F-43m InP host with aluminum incorporated at 3.12% of the indium lattice positions (6.1×10²⁰ cm⁻³), dopants: neutral and periodic, lattice: undoped r2SCAN+rVV10, site symmetry: -43m; DFT (r2SCAN) (remark: not checked against measurements); average Al nearest-neighbor distance 2.400 Å; displacement Δr of Al relative to the host lattice site 0.00 Å; average nearest-neighbor distance of the replaced atom in the undoped crystal 2.549 Å